Within r2SCAN+D3(BJ), a Pt-for-Sn substitution in SnZrS2Se2 [C2/m, monoclinic] (1/6 substitution) is found to have a lattice constant a of 13.55 Å, a lattice constant b of 3.718 Å, a lattice constant c of 6.500 Å, a mean distance from the doped site to its 6 nearest neighbours of 2.504 Å and a change in volume per atom of -1.806 %.

SnAuAgSrS4 [C2, monoclinic] was studied in DFT (PBEsol) (remark: doubtful: the gap is so narrow that the bands may be inverted), where its mean electron effective mass equals 0.37 electron masses.

the (100) WHf2Si2 surface [P4/mbm, tetragonal] (thickness t = 9.9 Å) was studied in DFT (r2SCAN), where its density of states within about 0.2 eV of the Fermi level equals 0.670 states/eV per atom.

The (10-10) surface of La2Fe3 [P-3m1] (7.0 Å film) was studied in DFT (PBEsol), where its mean distance to the nearest neighbour equals 2.328 Å, its distance between the film's outermost nuclei equals 5.779 Å and its shortest distance between two atoms equals 2.263 Å.

Si4C3Ge [Pmn21, orthorhombic] was studied in r2SCAN+D3(BJ), where its formation energy equals 0.07 eV per atom.

Within DFT (PBEsol), a neutral vacant As site (site 1 of 2) in Ga3N2As [P3m1, trigonal] (36 atoms per supercell, pure elements as reference) is found to have a formation energy of -2.44 eV.

Within PBEsol+DMFT, the (10-10) Ni3Sr2 surface [P-3m1, trigonal] (thickness t = 3.5 Å) is found to have a largest lasting moment of a d shell in the paramagnet of 0.395 μB, a largest instantaneous moment of a d shell of 0.985 μB and a mass enhancement of the quasiparticles of 2.485.

A neutral Al self-interstitial in AlAg12Mg3 [P4/mmm, tetragonal] (supercell size: 32 atoms) was studied in v2-sregTM (remark: doubtful), where its density of states within about 0.4 eV of the Fermi level equals 0.318 states/eV per atom.

Within r2SCAN+SOC, B substituting for C (next to 2 Ti and 4 Zr) in ZrTi2C3 [I4/mmm] (1 in 15) is found to have a density of states within about 0.4 eV of the Fermi level of 0.157 states/eV per atom.

Within DFT (r2SCAN), the (100) surface of In2GaTe2Se [Imm2] (4.2 Å film) is found to have a mean distance to the nearest neighbour of 2.733 Å, a distance between the film's outermost nuclei of 2.985 Å and a shortest distance between two atoms of 2.542 Å.

Within hybrid DFT (HSE06), a Mg-for-Na substitution (5-fold site) in sodium manganese pyrophosphate [P-1, triclinic] (1/8 substitution) is found to have a computed widest gap near the Fermi level of 3.818 eV, a computed gap between filled and empty levels of 0.732 eV, a net spin moment of the cell of 19 μB and a largest spin moment on one atom of 4.469 μB.

Within hybrid DFT (HSE06), the (110) HfSc4Mg3 surface [P4/mmm, tetragonal] (thickness t = 11.4 Å) is found to have a work function of 3.37 eV.